BaMg2Bi2O8 (barium magnesium bismuth oxide) in R-3 by HSE06 -> theoretical lowest direct bandgap 2.435 eV
Pb5C4Ge in I-4m2, +1% biaxial strain in the (001) plane, other dimensions held by OFR2 -> theoretical electronic band gap 0.00 eV